Cs2PoBr6 (#225), element: Cs; PBEsol, harmonic; lowest ω_opt(Γ) (PBEsol, negative if imaginary): 21 cm-1; PBEsol wavenumber of the highest mode at q = 0 with no LO-TO correction: 174 cm-1; lowest phonon frequency at cell-doubling q-points (PBEsol, negative if imaginary): 19 cm-1; GGA-PBEsol frequency of the leading phonon instability (negative, 0 if absent): 0 cm-1; highest phonon frequency calculated with PBEsol: 198 cm-1; ⟨ω_ph⟩ from PBEsol: 75 cm-1
thallium dysprosium copper telluride Tl2DyCuTe3 (#160), element: Cu; PBEsol, harmonic; lowest ω_opt(Γ) (PBEsol, negative if imaginary): 35 cm-1; PBEsol wavenumber of the highest mode at q = 0 with no LO-TO correction: 202 cm-1; lowest phonon frequency at cell-doubling q-points (PBEsol, negative if imaginary): 19 cm-1; GGA-PBEsol frequency of the leading phonon instability (negative, 0 if absent): 0 cm-1; highest phonon frequency calculated with PBEsol: 209 cm-1; ⟨ω_ph⟩ from PBEsol: 83 cm-1
NeCs2PdBr6 (#225), element: Cs; PBEsol, harmonic; lowest ω_opt(Γ) (PBEsol, negative if imaginary): 28 cm-1; PBEsol wavenumber of the highest mode at q = 0 with no LO-TO correction: 265 cm-1; lowest phonon frequency at cell-doubling q-points (PBEsol, negative if imaginary): 23 cm-1; GGA-PBEsol frequency of the leading phonon instability (negative, 0 if absent): 0 cm-1; highest phonon frequency calculated with PBEsol: 268 cm-1; ⟨ω_ph⟩ from PBEsol: 99 cm-1
Tl2DyCuSe3 (R3m), element: Cu; PBEsol, harmonic; lowest ω_opt(Γ) (PBEsol, negative if imaginary): 34 cm-1; PBEsol wavenumber of the highest mode at q = 0 with no LO-TO correction: 217 cm-1; lowest phonon frequency at cell-doubling q-points (PBEsol, negative if imaginary): 20 cm-1; GGA-PBEsol frequency of the leading phonon instability (negative, 0 if absent): 0 cm-1; highest phonon frequency calculated with PBEsol: 237 cm-1; ⟨ω_ph⟩ from PBEsol: 99 cm-1
Cs2PdI2Br4 (#139), element: Cs; harmonic phonons (PBEsol, with r²SCAN's Born charges); lowest ω_opt(Γ) (PBEsol, negative if imaginary): 24 cm-1; PBEsol wavenumber of the highest mode at q = 0 with no LO-TO correction: 257 cm-1; lowest phonon frequency at cell-doubling q-points (PBEsol, negative if imaginary): 12 cm-1; GGA-PBEsol frequency of the leading phonon instability (negative, 0 if absent): 0 cm-1; highest phonon frequency calculated with PBEsol: 262 cm-1; ⟨ω_ph⟩ from PBEsol: 85 cm-1
RbPH2 (#11), element: Rb; PBEsol, harmonic; lowest ω_opt(Γ) (PBEsol, negative if imaginary): 37 cm-1; PBEsol wavenumber of the highest mode at q = 0 with no LO-TO correction: 2257 cm-1; lowest phonon frequency at cell-doubling q-points (PBEsol, negative if imaginary): 22 cm-1; GGA-PBEsol frequency of the leading phonon instability (negative, 0 if absent): 0 cm-1; highest phonon frequency calculated with PBEsol: 2262 cm-1; ⟨ω_ph⟩ from PBEsol: 571 cm-1
silver copper sulfide AgCuS (#63), element: Cu; PBEsol, harmonic; lowest ω_opt(Γ) (PBEsol, negative if imaginary): 34 cm-1; PBEsol wavenumber of the highest mode at q = 0 with no LO-TO correction: 313 cm-1; lowest phonon frequency at cell-doubling q-points (PBEsol, negative if imaginary): -9 cm-1; GGA-PBEsol frequency of the leading phonon instability (negative, 0 if absent): -9 cm-1; highest phonon frequency calculated with PBEsol: 373 cm-1
vacancy-ordered double perovskite Cs2TeBr6, element: Cs; PBEsol, harmonic; lowest ω_opt(Γ) (PBEsol, negative if imaginary): 27 cm-1; PBEsol wavenumber of the highest mode at q = 0 with no LO-TO correction: 192 cm-1; lowest phonon frequency at cell-doubling q-points (PBEsol, negative if imaginary): 21 cm-1; GGA-PBEsol frequency of the leading phonon instability (negative, 0 if absent): 0 cm-1; highest phonon frequency calculated with PBEsol: 219 cm-1; ⟨ω_ph⟩ from PBEsol: 79 cm-1